crystal  case  theory  remark  result
AlI3 adsorbed on the Cl-precovered (6.6 nm⁻²), Al/Co-terminated CoAl(110) surface  slab area 0.91 × 10⁻¹⁴ cm² per cell  r²SCAN+rVV10//rev-vdW-DF2  the same calculation in rev-vdW-DF2 missed its lab check on clean surfaces; the energy of spin polarization is rev-vdW-DF2's; the layer rearranges into a higher form than its reference, and a lower one may exist; the slab's lower magnetic state isn't used  adsorption energy E_ads (negative = bound) -1.71 eV
abstraction reaction Ta(CH3O)5 + OH → Ta(CH3O)4(HCHO) + H2O in the gas phase  -  collision theory for hard spheres 5 Å across  not checked against measurements; no saddle was found, and the real rate may be far lower  upper bound on log10 k_HPL at 100 °C (k in cm³/molecule/s) -9.3; upper bound on log10 k_HPL at 200 °C (k in cm³/molecule/s) -9.2; upper bound on log10 k_HPL at 300 °C (k in cm³/molecule/s) -9.2; upper bound on log10 k_HPL at 400 °C (k in cm³/molecule/s) -9.1